According to HSE, the (100) surface of VMoRu [P4/nmm] (7.5 Å film) has a density of states within about 0.2 eV of the Fermi energy of 0.624 states/eV per atom.
According to BEEF-vdW, the (010) surface of Sc2NiAs [Amm2] (9.1 Å film) has a density of states within about 0.2 eV of the Fermi energy of 0.996 states/eV per atom.
At the MS-B86bl level, the (0001) surface of Sc4Co2Au [R-3m] (14.2 Å film) shows a density of states within about 0.2 eV of the Fermi energy of 0.627 states/eV per atom.
According to r2SCAN+SOC, the (100) surface of Ag5Cu3 [I4mm] (7.9 Å film) (remark: doubtful) has a density of states within about 0.2 eV of the Fermi energy of 0.354 states/eV per atom.
According to r2SCAN+SOC, the (001) surface of Sc2SbSe [Pnma] (20.2 Å film) has a density of states within about 0.2 eV of the Fermi energy of 0.715 states/eV per atom.
At the GGA-PBEsol level, the (101) surface of tetragonal AgAl6 [I4/mmm, tetragonal] (8.6 Å film) shows a density of states within about 0.2 eV of the Fermi energy of 0.420 states/eV per atom.
At the r²SCAN level, the (0001) surface of rhombohedral Ti2VMo2 [R-3m, rhombohedral] (9.0 Å film) shows a density of states within about 0.2 eV of the Fermi energy of 1.171 states/eV per atom.
According to HSE, the (001) surface of BaPtAl2 [Cmcm] (11.0 Å film) has a density of states within about 0.2 eV of the Fermi energy of 0.447 states/eV per atom.
According to SCAN+rVV10, the (110) surface of tetragonal TiPd [P4/mmm, tetragonal] (3.9 Å film) has a density of states within about 0.2 eV of the Fermi energy of 1.627 states/eV per atom.
According to HSE, a (001)-oriented slab of Fe5Co6Al (about 12 Å thick ({110} on the underlying cubic axes)) has a density of states within about 0.2 eV of the Fermi energy of 0.136 states/eV per atom, a spin polarisation in the vicinity of the Fermi level of 97.47 % and a largest local magnetic moment (spin contribution) of 3.341 Bohr magnetons.
According to r²SCAN, the (010) surface of monoclinic Au8CuGe2 [C2/m, monoclinic] (5.3 Å film) has a density of states within about 0.2 eV of the Fermi energy of 0.267 states/eV per atom.
At the HSE level, the (001) surface of orthorhombic Pd3CuZn [Cmcm, orthorhombic] (8.1 Å film) shows a density of states within about 0.2 eV of the Fermi energy of 0.223 states/eV per atom.